an isolated pair of neutral Co and Tc atoms, lowest electronic state found, classical scattering by the repulsive part of the potential, by centre-of-mass energy; scalar-relativistic MP2 (remark: not checked against measurements; less sure, as one determinant describes the pair poorly; far from CCSD(T), as second order isn't enough); diffusion cross-section Q⁽¹⁾ at E = 100 eV 3.59 Å²; diffusion cross-section Q⁽¹⁾ at E = 300 eV 2.36 Å²; diffusion cross-section Q⁽¹⁾ at E = 1000 eV 1.36 Å²; diffusion cross-section Q⁽¹⁾ at E = 3000 eV 0.734 Å²
an isolated pair of neutral P and I atoms, lowest electronic state found, classical scattering by the repulsive part of the potential, by centre-of-mass energy; scalar-relativistic PBE0 (remark: not checked against measurements); diffusion cross-section Q⁽¹⁾ at E = 100 eV 4.52 Å²; diffusion cross-section Q⁽¹⁾ at E = 300 eV 2.62 Å²; diffusion cross-section Q⁽¹⁾ at E = 1000 eV 1.32 Å²; diffusion cross-section Q⁽¹⁾ at E = 3000 eV 0.627 Å²
isolated neutral Y–Hg atom pair, lowest electronic state found, classical scattering, repulsive part of the potential, vs. center-of-mass energy; scalar-relativistic r2SCAN (remark: not checked against measurements); diffusion cross-section Q⁽¹⁾ at E = 100 eV 5.43 Å²; diffusion cross-section Q⁽¹⁾ at E = 300 eV 3.48 Å²; diffusion cross-section Q⁽¹⁾ at E = 1000 eV 2.01 Å²; diffusion cross-section Q⁽¹⁾ at E = 3000 eV 1.11 Å²
isolated neutral He–Nb atom pair, lowest electronic state found, classical scattering, repulsive part of the potential, vs. center-of-mass energy; scalar-relativistic MP2 (remark: not checked against measurements); diffusion cross-section Q⁽¹⁾ at E = 100 eV 1.63 Å²; diffusion cross-section Q⁽¹⁾ at E = 300 eV 0.814 Å²; diffusion cross-section Q⁽¹⁾ at E = 1000 eV 0.320 Å²; diffusion cross-section Q⁽¹⁾ at E = 3000 eV 0.110 Å²
an isolated pair of neutral Ba and Ir atoms, lowest electronic state found, classical scattering by the repulsive part of the potential, by centre-of-mass energy; scalar-relativistic LDA (remark: not checked against measurements); diffusion cross-section Q⁽¹⁾ at E = 100 eV 5.45 Å²; diffusion cross-section Q⁽¹⁾ at E = 300 eV 3.75 Å²; diffusion cross-section Q⁽¹⁾ at E = 1000 eV 2.23 Å²; diffusion cross-section Q⁽¹⁾ at E = 3000 eV 1.26 Å²
isolated neutral B–Pt atom pair, lowest electronic state found, classical scattering, repulsive part of the potential, vs. center-of-mass energy; scalar-relativistic MP2 (remark: not checked against measurements); diffusion cross-section Q⁽¹⁾ at E = 100 eV 2.51 Å²; diffusion cross-section Q⁽¹⁾ at E = 300 eV 1.53 Å²; diffusion cross-section Q⁽¹⁾ at E = 1000 eV 0.741 Å²; diffusion cross-section Q⁽¹⁾ at E = 3000 eV 0.339 Å²
isolated neutral K–Rh atom pair, lowest electronic state found, classical scattering, repulsive part of the potential, vs. center-of-mass energy; scalar-relativistic CCSD(T) (remark: not checked against measurements); diffusion cross-section Q⁽¹⁾ at E = 100 eV 3.82 Å²; diffusion cross-section Q⁽¹⁾ at E = 300 eV 2.40 Å²; diffusion cross-section Q⁽¹⁾ at E = 1000 eV 1.32 Å²; diffusion cross-section Q⁽¹⁾ at E = 3000 eV 0.648 Å²
isolated neutral Na–Pt atom pair, lowest electronic state found, classical scattering, repulsive part of the potential, vs. center-of-mass energy; scalar-relativistic CCSD(T) (remark: not checked against measurements; less sure, as one determinant describes the pair poorly); diffusion cross-section Q⁽¹⁾ at E = 300 eV 2.24 Å²; diffusion cross-section Q⁽¹⁾ at E = 1000 eV 1.15 Å²
isolated neutral Ge–Sn atom pair, lowest electronic state found, classical scattering, repulsive part of the potential, vs. center-of-mass energy; scalar-relativistic r2SCAN (remark: not checked against measurements); diffusion cross-section Q⁽¹⁾ at E = 100 eV 4.49 Å²; diffusion cross-section Q⁽¹⁾ at E = 300 eV 2.91 Å²; diffusion cross-section Q⁽¹⁾ at E = 1000 eV 1.64 Å²; diffusion cross-section Q⁽¹⁾ at E = 3000 eV 0.856 Å²
an isolated pair of neutral H and Cu atoms, lowest electronic state found, classical scattering by the repulsive part of the potential, by centre-of-mass energy; scalar-relativistic LDA (remark: not checked against measurements); diffusion cross-section Q⁽¹⁾ at E = 100 eV 0.711 Å²; diffusion cross-section Q⁽¹⁾ at E = 300 eV 0.340 Å²; diffusion cross-section Q⁽¹⁾ at E = 1000 eV 0.125 Å²; diffusion cross-section Q⁽¹⁾ at E = 3000 eV 0.0379 Å²
isolated neutral P–Ca atom pair, lowest electronic state found, classical scattering, repulsive part of the potential, vs. center-of-mass energy; scalar-relativistic r2SCAN (remark: not checked against measurements); diffusion cross-section Q⁽¹⁾ at E = 100 eV 3.35 Å²; diffusion cross-section Q⁽¹⁾ at E = 300 eV 1.92 Å²; diffusion cross-section Q⁽¹⁾ at E = 1000 eV 0.829 Å²; diffusion cross-section Q⁽¹⁾ at E = 3000 eV 0.361 Å²
isolated neutral Mn–Co atom pair, lowest electronic state found, classical scattering, repulsive part of the potential, vs. center-of-mass energy; scalar-relativistic PBE0 (remark: not checked against measurements); diffusion cross-section Q⁽¹⁾ at E = 100 eV 2.94 Å²; diffusion cross-section Q⁽¹⁾ at E = 300 eV 1.85 Å²; diffusion cross-section Q⁽¹⁾ at E = 1000 eV 1.02 Å²; diffusion cross-section Q⁽¹⁾ at E = 3000 eV 0.540 Å²
an isolated pair of neutral Mn and Mo atoms, lowest electronic state found, classical scattering by the repulsive part of the potential, by centre-of-mass energy; scalar-relativistic ωB97M-V (remark: not checked against measurements); diffusion cross-section Q⁽¹⁾ at E = 100 eV 3.50 Å²; diffusion cross-section Q⁽¹⁾ at E = 300 eV 2.31 Å²; diffusion cross-section Q⁽¹⁾ at E = 1000 eV 1.34 Å²; diffusion cross-section Q⁽¹⁾ at E = 3000 eV 0.704 Å²
isolated neutral B–N atom pair, lowest electronic state found, classical scattering, repulsive part of the potential, vs. center-of-mass energy; scalar-relativistic ωB97M-V (remark: not checked against measurements); diffusion cross-section Q⁽¹⁾ at E = 100 eV 1.12 Å²; diffusion cross-section Q⁽¹⁾ at E = 300 eV 0.501 Å²; diffusion cross-section Q⁽¹⁾ at E = 1000 eV 0.175 Å²; diffusion cross-section Q⁽¹⁾ at E = 3000 eV 0.0550 Å²
isolated neutral Ru–Pd atom pair, lowest electronic state found, classical scattering, repulsive part of the potential, vs. center-of-mass energy; scalar-relativistic PBE0 (remark: not checked against measurements); diffusion cross-section Q⁽¹⁾ at E = 100 eV 4.64 Å²; diffusion cross-section Q⁽¹⁾ at E = 300 eV 3.06 Å²; diffusion cross-section Q⁽¹⁾ at E = 1000 eV 1.81 Å²; diffusion cross-section Q⁽¹⁾ at E = 3000 eV 0.992 Å²
an isolated pair of neutral C and F atoms, lowest electronic state found, classical scattering by the repulsive part of the potential, by centre-of-mass energy; scalar-relativistic Hartree-Fock (remark: not checked against measurements); diffusion cross-section Q⁽¹⁾ at E = 100 eV 1.18 Å²; diffusion cross-section Q⁽¹⁾ at E = 300 eV 0.663 Å²; diffusion cross-section Q⁽¹⁾ at E = 1000 eV 0.258 Å²; diffusion cross-section Q⁽¹⁾ at E = 3000 eV 0.0853 Å²
isolated neutral Sc–Hf atom pair, lowest electronic state found, classical scattering, repulsive part of the potential, vs. center-of-mass energy; scalar-relativistic ωB97M-V (remark: not checked against measurements); diffusion cross-section Q⁽¹⁾ at E = 100 eV 4.16 Å²; diffusion cross-section Q⁽¹⁾ at E = 300 eV 2.61 Å²; diffusion cross-section Q⁽¹⁾ at E = 1000 eV 1.44 Å²; diffusion cross-section Q⁽¹⁾ at E = 3000 eV 0.762 Å²
isolated neutral Mg–Te atom pair, lowest electronic state found, classical scattering, repulsive part of the potential, vs. center-of-mass energy; scalar-relativistic MP2 (remark: not checked against measurements); diffusion cross-section Q⁽¹⁾ at E = 100 eV 3.82 Å²; diffusion cross-section Q⁽¹⁾ at E = 300 eV 2.29 Å²; diffusion cross-section Q⁽¹⁾ at E = 1000 eV 1.16 Å²
isolated neutral K–Co atom pair, lowest electronic state found, classical scattering, repulsive part of the potential, vs. center-of-mass energy; scalar-relativistic CCSD(T) (remark: not checked against measurements); diffusion cross-section Q⁽¹⁾ at E = 100 eV 3.00 Å²; diffusion cross-section Q⁽¹⁾ at E = 300 eV 1.80 Å²; diffusion cross-section Q⁽¹⁾ at E = 1000 eV 0.974 Å²; diffusion cross-section Q⁽¹⁾ at E = 3000 eV 0.470 Å²
isolated neutral Cd–Au atom pair, lowest electronic state found, classical scattering, repulsive part of the potential, vs. center-of-mass energy; scalar-relativistic Hartree-Fock (remark: not checked against measurements); diffusion cross-section Q⁽¹⁾ at E = 100 eV 5.82 Å²; diffusion cross-section Q⁽¹⁾ at E = 300 eV 3.76 Å²; diffusion cross-section Q⁽¹⁾ at E = 1000 eV 2.15 Å²; diffusion cross-section Q⁽¹⁾ at E = 3000 eV 1.21 Å²
isolated neutral Na–Ba atom pair, lowest electronic state found, classical scattering, repulsive part of the potential, vs. center-of-mass energy; scalar-relativistic ωB97M-V (remark: not checked against measurements); diffusion cross-section Q⁽¹⁾ at E = 100 eV 3.99 Å²; diffusion cross-section Q⁽¹⁾ at E = 300 eV 2.26 Å²; diffusion cross-section Q⁽¹⁾ at E = 1000 eV 1.13 Å²; diffusion cross-section Q⁽¹⁾ at E = 3000 eV 0.529 Å²
isolated neutral Te–Pb atom pair, lowest electronic state found, classical scattering, repulsive part of the potential, vs. center-of-mass energy; scalar-relativistic MP2 (remark: not checked against measurements); diffusion cross-section Q⁽¹⁾ at E = 100 eV 6.05 Å²; diffusion cross-section Q⁽¹⁾ at E = 300 eV 4.02 Å²
isolated neutral C–N atom pair, lowest electronic state found, classical scattering, repulsive part of the potential, vs. center-of-mass energy; scalar-relativistic CCSD(T) (remark: not checked against measurements); diffusion cross-section Q⁽¹⁾ at E = 100 eV 1.14 Å²; diffusion cross-section Q⁽¹⁾ at E = 300 eV 0.582 Å²; diffusion cross-section Q⁽¹⁾ at E = 1000 eV 0.204 Å²; diffusion cross-section Q⁽¹⁾ at E = 3000 eV 0.0665 Å²
isolated neutral Cl–Re atom pair, lowest electronic state found, classical scattering, repulsive part of the potential, vs. center-of-mass energy; scalar-relativistic LDA (remark: not checked against measurements); diffusion cross-section Q⁽¹⁾ at E = 100 eV 4.02 Å²; diffusion cross-section Q⁽¹⁾ at E = 300 eV 2.55 Å²; diffusion cross-section Q⁽¹⁾ at E = 1000 eV 1.38 Å²; diffusion cross-section Q⁽¹⁾ at E = 3000 eV 0.710 Å²
an isolated pair of neutral O and Xe atoms, lowest electronic state found, classical scattering by the repulsive part of the potential, by centre-of-mass energy; scalar-relativistic MP2 (remark: not checked against measurements); diffusion cross-section Q⁽¹⁾ at E = 100 eV 3.19 Å²; diffusion cross-section Q⁽¹⁾ at E = 300 eV 1.93 Å²; diffusion cross-section Q⁽¹⁾ at E = 1000 eV 0.933 Å²; diffusion cross-section Q⁽¹⁾ at E = 3000 eV 0.425 Å²
an isolated pair of neutral Co and Ni atoms, lowest electronic state found, classical scattering by the repulsive part of the potential, by centre-of-mass energy; scalar-relativistic r2SCAN (remark: not checked against measurements); diffusion cross-section Q⁽¹⁾ at E = 100 eV 3.14 Å²; diffusion cross-section Q⁽¹⁾ at E = 300 eV 1.97 Å²; diffusion cross-section Q⁽¹⁾ at E = 1000 eV 1.06 Å²; diffusion cross-section Q⁽¹⁾ at E = 3000 eV 0.565 Å²
isolated neutral Y–Bi atom pair, lowest electronic state found, classical scattering, repulsive part of the potential, vs. center-of-mass energy; scalar-relativistic PBE0 (remark: not checked against measurements); diffusion cross-section Q⁽¹⁾ at E = 100 eV 5.95 Å²; diffusion cross-section Q⁽¹⁾ at E = 300 eV 3.72 Å²; diffusion cross-section Q⁽¹⁾ at E = 1000 eV 2.09 Å²; diffusion cross-section Q⁽¹⁾ at E = 3000 eV 1.14 Å²
isolated neutral Ba–Os atom pair, lowest electronic state found, classical scattering, repulsive part of the potential, vs. center-of-mass energy; scalar-relativistic PBE0 (remark: not checked against measurements); diffusion cross-section Q⁽¹⁾ at E = 100 eV 5.53 Å²; diffusion cross-section Q⁽¹⁾ at E = 300 eV 3.76 Å²; diffusion cross-section Q⁽¹⁾ at E = 1000 eV 2.22 Å²; diffusion cross-section Q⁽¹⁾ at E = 3000 eV 1.25 Å²
isolated neutral Ni–Br atom pair, lowest electronic state found, classical scattering, repulsive part of the potential, vs. center-of-mass energy; scalar-relativistic r2SCAN (remark: not checked against measurements); diffusion cross-section Q⁽¹⁾ at E = 100 eV 3.62 Å²; diffusion cross-section Q⁽¹⁾ at E = 300 eV 2.32 Å²; diffusion cross-section Q⁽¹⁾ at E = 1000 eV 1.30 Å²; diffusion cross-section Q⁽¹⁾ at E = 3000 eV 0.662 Å²
isolated neutral P–La atom pair, lowest electronic state found, classical scattering, repulsive part of the potential, vs. center-of-mass energy; scalar-relativistic MP2 (remark: not checked against measurements; less sure, as one determinant describes the pair poorly); diffusion cross-section Q⁽¹⁾ at E = 100 eV 4.66 Å²; diffusion cross-section Q⁽¹⁾ at E = 300 eV 2.74 Å²; diffusion cross-section Q⁽¹⁾ at E = 1000 eV 1.33 Å²
isolated neutral La–W atom pair, lowest electronic state found, classical scattering, repulsive part of the potential, vs. center-of-mass energy; scalar-relativistic PBE0 (remark: not checked against measurements); diffusion cross-section Q⁽¹⁾ at E = 100 eV 5.49 Å²; diffusion cross-section Q⁽¹⁾ at E = 300 eV 3.69 Å²; diffusion cross-section Q⁽¹⁾ at E = 1000 eV 2.17 Å²; diffusion cross-section Q⁽¹⁾ at E = 3000 eV 1.23 Å²
isolated neutral N–Sc atom pair, lowest electronic state found, classical scattering, repulsive part of the potential, vs. center-of-mass energy; scalar-relativistic PBE0 (remark: not checked against measurements); diffusion cross-section Q⁽¹⁾ at E = 100 eV 1.96 Å²